First-principles data

When V_O with added H near the a-SiO2/a-InGaZnO4 interface (model 2) (1.7 Å into the amorphous SiO2 from interface 1) is calculated with HISS (remark: one site in one model; includes a wider rearrangement of the stack; the passivant doesn't stay bonded at the defect; an unsure charge correction; not checked against measurements), the ΔE_pass relative to H2 molecules, EF at mid-gap of a-InGaZnO4 (negative = exothermic) is -2.29 eV.
We ran HSE on an O vacancy with added 2 H near the interface of amorphous HfO2 on amorphous InGaZn4O7 (1.0 Å into the amorphous HfO2 from interface 1) (remark: one site in one model; the defect moves or rebonds away from this site; a lower structure may be missing; the passivant doesn't stay bonded at the defect; its depth differs with its charge; not checked against measurements) and found that its ΔE_pass relative to H2 molecules, EF at mid-gap of a-InGaZn4O7 (negative = exothermic) is -3.69 eV.
We ran r²SCAN on a regular Si-Si bond with added H near the interface of SiO2 on Si(001) (0.2 Å into the amorphous SiO2 from interface 2) (remark: one site in one model; the passivant doesn't stay bonded at the defect; the defect moves or rebonds away from this site; not checked against measurements) and found that its passivation energy relative to H2 molecules (negative if exothermic) with the Fermi level at Si midgap is 0.90 eV.
We ran HSE on a •C≡Si3 center with H added close to the interface of SiO2 with (11-20)-oriented 4H-SiC (0.9 Å into the 4H-SiC from interface 2) (remark: one site in one model; a lower structure may be missing; this method missed its lab check) and found that its reaction energy ΔE for passivation with H2 molecules as the atom reservoir (ΔE < 0 if exothermic, EF at midgap in 4H-SiC) is -2.05 eV.
We ran HSE on a V_Ga + 2H complex near the amorphous HfO2/amorphous InGa3Zn2O8 interface (3.0 Å into the amorphous InGa3Zn2O8 from interface 1) (remark: one site in one model; includes a wider rearrangement of the stack; the passivant doesn't stay bonded at the defect; an unsure charge correction; not checked against measurements) and found that its ΔE_pass relative to H2 molecules, EF at mid-gap of a-InGa3Zn2O8 (negative = exothermic) is -4.34 eV.
When O vacancy with 2 added H atoms near the amorphous Al2O3/amorphous In3GaZn2O8 interface (5.2 Å into the amorphous Al2O3 from interface 1) is calculated with HISS (remark: one site in one model; a nearby site is lower; a lower state of another sort isn't counted; a lower structure may be missing; the passivant doesn't stay bonded at the defect; not checked against measurements), the ΔE_pass relative to H2 molecules, EF at mid-gap of a-In3GaZn2O8 (negative = exothermic) is -2.13 eV.
When an N dangling bond (backed by two Si) with added H near the interface of SiO2 on Si3N4 (3.7 Å into the amorphous Si3N4 from interface 2) is calculated with HSE (remark: one site in one model; a lower structure may be missing; not checked against measurements), the ΔE_pass relative to H2 molecules, EF at mid-gap of a-Si3N4 (negative = exothermic) is -1.69 eV.
We ran HSE on an O vacancy with added 2 H near the interface of amorphous HfO2 on amorphous InGaZnO4 (0.0 Å into the amorphous HfO2 from interface 1) (remark: one site in one model; includes a wider rearrangement of the stack; a lower structure may be missing; the passivant doesn't stay bonded at the defect; its depth differs with its charge; not checked against measurements) and found that its ΔE_pass relative to H2 molecules, EF at mid-gap of a-InGaZnO4 (negative = exothermic) is -3.78 eV.